DFT results

When O migration by the vacancy mechanism in NiO (Fm-3m) (charge: -2, path: the easiest) is calculated with r2SCAN+U on a learned potential's paths, the E_mig is 2.72 eV.
When Al substituting for Si (Al_Si) in K-phase YSiO₂N (C2/c) (site 8f at 0.2 0.21 0.12) is calculated with r2SCAN with HSE06 band edges (remark: further charges may be stable; By its imaginary polar vibration the perfect crystal would distort at 0 K, and these numbers are for the undistorted form), the zero-phonon line for electron capture in charge state 0 is 4.71 eV, the Franck–Condon shift for electron capture at charge 0 is 1.34 eV, the mean phonon energy ħω for electron capture at q = 0 is 68 meV, the lower bound on the electron–phonon coupling strength (Huang–Rhys S) for electron capture at defect charge 0 is 19.6, the classical nonradiative multiphonon (NMP) barrier for electron capture in charge state 0 is 2.13 eV and the peak photon energy emitted if electron capture by the 0 charge state is radiative is 3.37 eV.
We ran HSE06 hybrid DFT on the (1 1 1) face of TlHgAsS₃ (Cmce) (top layer S (out of TlS), then Hg, S, As (out of AsS), S (out of AsS), As (out of AsS), S, Hg, S (out of AsS), Tl, Tl (out of TlS) and S, from the bulk band edges) and found that its IP is 6.28 eV.
When an Al self-interstitial (Alᵢ) in rhombohedral perovskite BiAlO₃ (in the growth that favours it most) is calculated with r2SCAN with HSE06 band edges (remark: further charges may be stable), the formation energy E_f of the defect with charge +3 for a Fermi level at the top of the valence band is -2.37 eV.
When a Si self-interstitial (Siᵢ) in benitoite-type BaSi₄O₉ is calculated with HSE06 hybrid DFT (remark: further charges may be stable), the trap level E_t − E_v (0/2-) is 5.04 eV and the trap depth E_c − E_t (0/2-) is 1.15 eV.
When Si substituting for Sb (Si_Sb) in K₃Cd₂SbO₆ (C2/m) is calculated with r2SCAN with HSE06 band edges (remark: further charges may be stable), the no. of unpaired electrons for defect charge 0 is 1 and the no. of unpaired electrons for defect charge -1 is 0.00.
When Co substituting for Mg (Co_Mg) in BaSr₂MgSi₂O₈ (P3̄m1) is calculated with r2SCAN with HSE06 band edges (remark: further charges may be stable), the PL FWHM (300 K, hole capture, initial charge -1) is 0.70 eV.
We ran HSE06 hybrid DFT on the C-vacancy pair (C_O–Vac_O) in monoclinic zirconium dioxide and found that its association energy (positive = bound) for (C_O-Vac_O)⁰ formed from C_O²⁻ + Vac_O²⁺ is 1.66 eV, its association energy (positive = bound) for (C_O-Vac_O)⁻ formed from C_O²⁻ + Vac_O⁺ is 0.95 eV and its association energy (positive = bound) for (C_O-Vac_O)²⁻ formed from C_O²⁻ + Vac_O⁰ is 0.26 eV.
When the (101) surface of BaZnS2 (Pnma) (ending in Ba over Zn, from the bulk band edges) is calculated with r2SCAN+rVV10, the IP is 4.88 eV.
We ran r2SCAN meta-GGA on the (10-11) surface of GdNi3 (R-3m) (ending in Gd over Ni and, on the other side, ending in Ni over Gd) and found that its average surface formation energy is 1.78 J m⁻² and its average of the principal surface stresses (mean of both faces, tension positive) is 2.7 N/m.
When Ga on Mg's site next to a vacancy of O in MgO (Fm-3m) is calculated with HSE06 hybrid DFT, the trap level E_t − E_v (3+/2+) is 2.11 eV, the trap depth E_c − E_t (3+/2+) is 4.43 eV, the trap level E_t − E_v (2+/+) is 2.70 eV, the trap depth E_c − E_t (2+/+) is 3.84 eV, the trap level E_t − E_v (+/0) is 5.52 eV and the trap depth E_c − E_t (+/0) is 1.02 eV.
We ran r2SCAN with HSE06 band edges on an O self-interstitial (Oᵢ) in CaAg₂O₄ (I4₁/a) and found that its no. of unpaired electrons for defect charge +1 is 1 and its no. of unpaired electrons for defect charge 0 is 0.00.